DFT results

Within r²SCAN+rVV10, a free-standing HfO$_2$ slab (parent phase: non-polar orthorhombic Pbcn, orientation: (010), cation layers: 5) (indexed on a 4.9 × 5.7 × 5.2 Å cell, bare) (remark: not checked against measurements) is found to have a mean cation Bader charge in cation layer 1 (counted from the surface, mean of both faces) of 2.59 e, a mean cation Bader charge in cation layer 2 (counted from the surface, mean of both faces) of 2.66 e and a mean cation Bader charge in cation layer 3 (counted from the surface, mean of both faces) of 2.66 e.
An O atom (bonded to 2 In and 2 Zn; to 2 In and 1 Zn without the defect; 3.94 Å from the defect) at an O vacancy (charge +2; the missing O was bonded to 1 In, 1 Ga and 1 Zn; nearest metals Zn at 2.0 Å, Ga at 2.3 Å, In at 2.5 Å, Ga at 3.1 Å and Ga at 3.3 Å) in am-InGaZnO$_4$ was studied in r2SCAN (remark: such values missed their lab check; a learned potential made the glass), where its quadrupole coupling C_Q of ¹⁷O equals -2.17 MHz and its field-gradient asymmetry η equals 0.62.
a regular O atom near the interface of amorphous Al$_2$O$_3$ on bixbyite In$_2$O$_3$(001) (0.0 Å into the amorphous Al2O3 from interface 2, total charge +1, reaction: O-H → H on another O, sought towards the channel's middle) was studied in r2SCAN (remark: one path at one site in one model; not checked against measurements), where its forward barrier equals 0.11 eV.
aniline adsorbed on Si(100)-(2×1), with one Cl on each dimer atom (coverage 0.85 per nm², intact) was studied in CCSD(T)-corrected RPA+rSE//r²SCAN+rVV10 (remark: not checked against measurements), where its adsorption energy (negative if bound) equals -0.38 eV.
Within r²SCAN ΔSCF on r²SCAN+rVV10 geometries, a C atom (in C2H6N; bonded to 3 H and N; C-N 1.47 Å) of the adsorbed product of the step Ti(NMe2)4 → Ti(NMe2)3* + NMe2* on O(2×2)/Ru(0001) surface with hcp-site O at 1/4 ML coverage (coverage 0.99 per nm²) (remark: not checked against measurements; the product may have lower forms) is found to have a core-level C 1s binding-energy shift (relative to C bonded to 3 H and N in gaseous Ti(NMe2)4, after adding the adsorbate-free surface's work function) of -0.38 eV, an initial-state part of the C 1s shift (relative to C bonded to 3 H and N in gaseous Ti(NMe2)4, after adding the adsorbate-free surface's work function) of 1.95 eV and a final-state (screening) part of the C 1s shift (relative to C bonded to 3 H and N in gaseous Ti(NMe2)4, after adding the adsorbate-free surface's work function) of -2.33 eV.
The reaction O-H* + SnCl4 → O-SnCl3* + HCl on SiOCH, modeled as methylated amorphous SiO$_2$ with 2.8 Si-CH$_3$ and 1.4 OH per nm² (1.45 nm² cell, gas at 10 Pa) was studied in transition-state theory on optB88-vdW//r²SCAN+rVV10 (remark: not checked against measurements; one patch of a glass that a learned potential made; the slab may have a lower form), where its Arrhenius activation energy of desorption of the gaseous product (250 °C) equals 0.30 eV and its log10 of the rate constant of desorption of the gaseous product in s⁻¹ (250 °C) equals 11.5.
Within ωB97M-V/SMD//B3LYP-D4, the first transition state in the aqueous cleavage of the Si-Ge bond of Si(GeH3)3-GeH3 (a cluster model of SiGe) by HF (3 further explicit waters, etchant at 1 mol/L, associative path; at this point: Si-F forms and 2 H transfers) is found to have a Si-Ge Wiberg bond order (bond to the leaving group) of 0.68, an intrinsic atomic orbital charge on the central Si of 0.44 e, an intrinsic atomic orbital charge on the leaving Ge of -0.04 e and a Si-F Wiberg bond order (forming bond) of 0.34.
A surface N atom (bonded to 2 Si, and to Hf of the adsorbate; 1.5 Å below the adsorbate-free surface's top heavy atom) beside the adsorbed product of the step N-HfCl2(NH2)* + NH3 → N-HfCl(NH2)2* + HCl (earlier: HfCl4 binds at N-H and loses Cl as HCl, then NH3 replaces the grafted group's Cl with NH2, releasing HCl) on (0001) surface of β-Si$_3$N$_4$ with NH$_2$ and NH coverages of 6.0 and 6.0 nm⁻² (coverage 0.67 per nm²) was studied in PBEsol ΔSCF on r²SCAN+rVV10 geometries (remark: its lab check passed, but had no case like this; the product may have lower forms), where its core-level N 1s binding energy (from the vacuum level of the adsorbate-free surface, calibrated to one measured line) equals 399.81 eV and its core-level N 1s binding-energy shift (relative to the substrate's own line) equals -0.75 eV.
Within RPBE-D3//r²SCAN+rVV10, HfCl$_4$ on a fluorinated monoclinic ZrO$_2$(001) slab with 7.5 F in bridging sites per nm² (coverage 0.93 per nm², intact) (remark: not checked against measurements) is found to have an adsorption energy (negative if bound) of -1.60 eV.
Within rev-vdW-DF2, solid Al(C17H32N3)(Me)2 (C17H32N3 has SMILES CCN(CC)C(=NC1CCCCC1)[N-]C1CCCCC1) (molecular crystal, space group C2/c, 2 formula units per primitive cell) (remark: this method missed its lab check on differences between like compounds; probably too high, as the crystal has no thermal expansion or disorder) is found to have a sublimation entropy at 298 K and 1 bar of 244 J/(mol K).
the Σ13 (320)[001] symmetric tilt grain boundary in diamond-cubic Ge was studied in r2SCAN (remark: not checked against measurements), where its work of separation equals 1.81 J/m².
Pb on Ga's site in β-Ga2O3 (C2/m) (in its lowest form at each charge) was studied in DD-r²SCAN (remark: not checked against measurements), where its relaxation volume (charge -1, Fermi level at the valence band top) equals 19.4 Å³, its relaxation volume (charge -1, Fermi level at the conduction band bottom) equals 12.2 Å³, its slope of the formation energy with tensile biaxial strain in the (001) plane (charge -1, Fermi level at the valence band top) equals -381 meV/% and its slope of the formation energy with tensile strain under uniaxial stress along [100] (charge -1, Fermi level at the valence band top) equals -74 meV/%.
ZrO$_2$ in the antipolar Pbca structure with a cation-site Ce doping level of 6.25% (clamped to the polar phase's (111) plane at +2% biaxial strain, in its own lowest orientation, one quasi-random Zr30Ce2O64 cell) was studied in LDA (remark: not checked against measurements), where its energy relative to the polar Pca21 film equals -5.1 meV per formula unit.
Within r2SCAN, a Ga atom (bonded to 4 O; 3.94 Å from the defect) at interstitial H (charge -1; as H on metal; nearest metals Zn at 1.7 Å, In at 2.0 Å, In at 2.6 Å, Zn at 3.0 Å and Ga at 3.1 Å) in amorphous In-Ga-Zn oxide (In:Ga:Zn = 1:2:1) (remark: not checked against measurements; a learned potential made the glass; usually not the lowest form at this charge; without the cell's charged background, about 0.2 eV higher per unit of positive charge; with the core hole its sign may differ) is found to have an initial-state Ga 1s binding-energy shift (relative to its element's mean in the defect-free film) of -0.16 eV and an initial-state Ga 1s binding-energy shift (relative to the same atom without the defect) of -0.06 eV.
the gas-phase dissociation InMe2(OMe)⁻ → InMe2 + OCH3⁻ was studied in ωB97M-V//ωB97X-D3(BJ) (remark: not checked against measurements), where its dissociation energy at 0 K equals 2.38 eV.
Within HSE06 on r²SCAN+rVV10 geometries, B1-phase AlN with Zn occupying 12.5% and Hf occupying 12.5% of cation sites (stress-free, one quasi-random Al36Zn6Hf6N48 cell) (remark: this method missed its lab check) is found to have a theoretical band gap (counting any defect levels) of 2.9 eV.